DFT results

| Compound | Symmetry | System | Method | Largest persistent d-electron local moment in the paramagnet [μ_B] | Largest instantaneous d-electron local moment [μ_B] |
|---|---|---|---|---|---|
| Co4Ag5Cu3 | P3m1 | - | PBEsol+DMFT | 1.386 | 1.790 |
| K2NiPbN6O12 | Fm-3 | - | PBEsol+DMFT | 1.705 | 1.807 |
| FeCoPtNi | I-4m2 | - | PBEsol+DMFT | 2.534 | 2.772 |
| delta-Al3Ni2 | P-3m1 | substitutional antimony on the aluminum site (Sb_Al) (6-fold site), 1 in 18 | PBEsol+DMFT | 0.019 | 0.940 |